DFT results

BeGeP₂Se₂Zn₂ (space group P4̄m2, #115), temperature: 300
functional: r2SCAN meta-GGA
lattice thermal conductivity κL in the c direction at room temperature from the phonon BTE with the r2SCAN functional: 18.87 W/m-K